First-principles data

## C5H3NOS in P2_1/c
r²SCAN+rVV10 results
me*: 5.50 m_e

## Li2TlGaO4 in I-42m
r2SCAN results
me*: 0.31 m_e

## Ca2AgF6 in P-1
r2SCAN results
me*: 8.40 m_e

## Ba2Sr3CaTe6 in C2/m
r²SCAN+rVV10 results
me*: 0.37 m_e

## CsTl(SH)2 in I4/m
r²SCAN+rVV10 results
me*: 0.33 m_e

## CsRbSnSe3 in C2/m
r²SCAN+rVV10 results
me*: 1.20 m_e

## BaYCl5 in C2/c
r²SCAN+rVV10 results
me*: 1.80 m_e

## MgWF6 in R-3
r²SCAN+U results
me*: 42.00 m_e